ordered ZnS0.4Se0.6 in I-4m2, (100) facet, 6.0 Å thick | PBE+D4 (remark: doubtful: it includes the strain energy of another functional's geometry) | γ_surf 0.6 J m⁻²
LaYO3 in P-3m1, (11-20) surface, 7.5 Å film | LDA | γ_surf 1.3 J m⁻²
Ag3Cd in P63/mmc, (0001) facet, 4.8 Å thick | PBE (remark: doubtful: it includes the strain energy of another functional's geometry) | γ_surf 0.6 J m⁻²
fluorite-type CoSi2, (111) facet, 9.2 Å thick | SevenNet-l3i5 (machine-learned potential) | γ_surf 1.4 J m⁻²
L12 VIr3, (111) facet, 6.6 Å thick | r2SCAN | γ_surf 2.8 J m⁻²
ordered PbS0.8Te0.2 in C2/m, (010) facet, 4.3 Å thick | PET-OMat-S (machine-learned potential) | γ_surf 0.2 J m⁻²
SrCa2MgPb2 in Pmn21, (100) facet, 7.6 Å thick | PBE | γ_surf 0.5 J m⁻²
ZrTi2N3 in I4/mmm, (110) surface, 8.7 Å film | PBEsol | γ_surf 1.4 J m⁻²